{"formula": "RuMgLaSrO6", "sg": "Pc, monoclinic", "xc": "r2SCAN meta-GGA", "rms displacement at 298 K (Sr, a) [Å]": 0.079, "rms displacement at 298 K (Sr, b) [Å]": 0.082, "rms displacement at 298 K (Sr, c) [Å]": 0.080, "rms displacement at 298 K (La, a) [Å]": 0.076, "rms displacement at 298 K (La, b) [Å]": 0.080, "rms displacement at 298 K (La, c) [Å]": 0.076}
{"formula": "Na4La3CeS8", "sg": "R-3m", "case": "at 300 K", "xc": "r2SCAN+rVV10", "median free path (heat carriers) [nm]": 22, "median speed (heat carriers) [km/s]": 2.4, "median lifetime (heat carriers) [ps]": 8.7}
{"formula": "r-BS", "case": "hole carriers", "xc": "HSE06 + SOC", "Seebeck coefficient at 600 K (doping 1e+18 per cm³) [μV/K]": 565, "Seebeck coefficient at 600 K (doping 1e+19 per cm³) [μV/K]": 368, "Seebeck coefficient at 600 K (doping 1e+20 per cm³) [μV/K]": 179, "Seebeck coefficient at 600 K (doping 1e+21 per cm³) [μV/K]": 49}
{"formula": "C4H4Li2O6", "sg": "C2221", "xc": "r2SCAN+rVV10 and r2SCAN", "elastic constant (C11) [GPa]": 87.2, "elastic constant (C12) [GPa]": 38.8, "elastic constant (C13) [GPa]": 27.3, "elastic constant (C22) [GPa]": 53.3, "elastic constant (C23) [GPa]": 18.5, "elastic constant (C33) [GPa]": 34.7}